Crystal & System & Functional & Remark & Result \\
\hline
C substituting for Si at the coincidence interface of tetragonal MoSi2(110) with Ta-terminated WC-type TaN(0001) & one solute atom per 0.71 nm², matched at 4:9 surface cells, rotated by 0.1°, TaN strained by 2.8% and 2.5% & r²SCAN & this method missed its lab check; an idealized interface, with no sites tried inside the TaN; the host has moments that may be an artifact; the conductor would break within itself first & Rice-Wang embrittlement energy per solute atom, signed negative for embrittlers and positive for cohesion enhancers, solute ending up on the TaN fracture surface -0.95 eV; areal change in work of separation caused by the solute (negative if embrittling), solute on the TaN fracture surface -0.21 J m-2 \\
F at the coincidence interface of Ir(111) with N-terminated WC-type TaN(0001) & one solute atom per 1.02 nm², matched at 16:13 surface cells, rotated by 13.9°, TaN strained by 2.7% and 2.7% & RPBE & the same calculation in r2SCAN missed its lab check; an idealized interface, with no sites tried inside the TaN; the fracture surfaces are metastable & Δ(2γ_int) per solute atom in the Rice-Wang model, solute on the Ir fracture surface (negative = embrittling) -0.98 eV \\
Mg at the coincidence interface of Cu(111) with Ta-terminated rock-salt TaN(111) & one solute atom per 0.72 nm², matched at 13:9 surface cells, rotated by 13.9°, TaN strained by -2.3% and -2.3% & RPBE & the same calculation in r2SCAN missed its lab check; an idealized interface, with no sites tried inside the TaN; the partner has distorted; the conductor would break within itself first & Rice-Wang embrittlement energy per solute atom, signed negative for embrittlers and positive for cohesion enhancers, solute ending up on the TaN fracture surface -0.16 eV \\
Zr at the Σ13 (31-40)[0001] symmetric tilt grain boundary in hcp Ru & one solute atom per 0.83 nm² & r²SCAN & only its sign was checked against measurements; the host has moments that may be an artifact & effect of solute on work of separation, per solute atom, Rice-Wang (positive = cohesion-enhancing, negative = embrittling), without solute rearrangement to other surface sites 0.13 eV; areal change in separation energy caused by the solute, with no solute rearrangement to other sites on the fracture surface 0.03 J m-2 \\
Zn at the coincidence interface of Rh(111) with Al-terminated α-Al2O3(0001) & one solute atom per 0.75 nm², matched at 3:1 surface cells, rotated by 30°, Al2O3 strained by -2.2% and -2.2% & r²SCAN & this method missed its lab check; an idealized interface, with no sites tried inside the Al2O3; the cell's two interfaces act on each other across the thin layer; the host has moments that may be an artifact & Δ(2γ_int) per solute atom in the Rice-Wang model, solute on the Rh fracture surface (negative = embrittling) -0.24 eV; change in the Griffith work of interfacial separation due to the solute (solute on the Rh fracture surface) -0.05 J m-2 \\
Sn substituting for W at the (211) twin boundary in C11b WSi2 & one solute atom per 0.85 nm² & RPBE & not checked against measurements & Δ(2γ_int) per solute atom in the Rice-Wang model, solute at its most stable site on either fracture surface (negative = embrittling) -3.46 eV \\
Cu-site W at the Al-terminated θ-CuAl$_2$(001)–BLG coincidence interface & one solute atom per 1.08 nm², matched at 3:20 surface cells, rotated by 15°, graphene strained by 3.5% and -0.4% & RPBE+D4 & the same calculation in r2SCAN missed its lab check; an idealized interface, with no sites tried inside the graphene; its dispersion energy is unsure; its electronic state is unsure & Rice-Wang embrittlement energy per solute atom, signed negative for embrittlers and positive for cohesion enhancers, solute ending up on the CuAl$_2$ fracture surface 0.07 eV \\
Ru substituting for Si at the coincidence interface of tetragonal WSi$_2$(110) with Si-terminated 3C-SiC(111) & one solute atom per 0.71 nm², matched at 4:9 surface cells, rotated by 0.2°, SiC strained by -1.7% and -2.5% & PBEsol & the same calculation in r2SCAN missed its lab check; an idealized interface, with no sites tried inside the SiC; includes a transfer of charge that parted faces wouldn't have & Rice-Wang embrittlement energy per solute atom, signed negative for embrittlers and positive for cohesion enhancers, solute ending up on the SiC fracture surface 1.51 eV \\
Rh-doped Σ3(110) twist grain boundary in bcc molybdenum & one solute atom per 0.84 nm² & r²SCAN & only its sign was checked against measurements & Δ(2γ_int) per solute atom in the Rice-Wang model, solute at its most stable site on either fracture surface (negative = embrittling) -0.43 eV; change in work of separation per area, solute in the most favourable surface site on either side of the fracture -0.08 J m-2 \\
fcc Ir Σ3(111)[1-10] symmetrical tilt grain boundary with W solute & one solute atom per 0.77 nm² & PBEsol & only its sign in r2SCAN was checked against measurements & Δ(2γ_int) per solute atom in the Rice-Wang model, solute at its most stable site on either fracture surface (negative = embrittling) -0.24 eV \\
W replacing Co at the Σ3 (112)[1-10] symmetrical tilt grain boundary in C1 CoSi$_2$ & one solute atom per 1.04 nm² & PBEsol & not checked against measurements; the fracture surfaces are metastable; a lower, rearranged form isn't counted & effect of solute on work of separation, per solute atom, Rice-Wang (positive = cohesion-enhancing, negative = embrittling), without solute rearrangement to other surface sites 0.04 eV \\
Sn impurity at the Mo(110)/bcc-Ta(110) coincidence-site-lattice interface & one solute atom per 0.63 nm², matched at 9:8 surface cells, rotated by 19.5°, Ta strained by 1.1% and 1.1% & RPBE & the same calculation in r2SCAN missed its lab check; an idealized interface, with no sites tried inside the Ta; an atom of the conductor has entered the other material & Δ(2γ_int) per solute atom in the Rice-Wang model, solute on the Ta fracture surface (negative = embrittling) -2.49 eV \\